- Ra2Rh5B4 [Fmmm, No. 69]: r²SCAN density 9.79 g/cm³, energy above competing phases 44 meV/atom, cohesive energy 5.38 eV/atom, states at Fermi level 0.44 per eV per atom